Formula & Symmetry & System & Method & Remark & Cu vacancy migration barrier along the lowest-energy path (HSE06) [eV] \\
\hline
Cu2CdSiS4 & Pmn21 & ion: Cu, by: vacancy, directions: 1 & HSE06 (on a learned potential's structures, which DFT didn't relax again where its forces were small, with any size correction from that potential's own relaxations, and in HSE06's lattice) & - & 0.74 \\
popovite (Cu$_{5}$O$_{2}$(AsO$_{4}$)$_{2}$) & - & - & HSE06 (on a learned potential's structures, which DFT didn't relax again where its forces were small, with any size correction from that potential's own relaxations, and in HSE06's lattice) & here with no correction for the supercell's size & 0.82 \\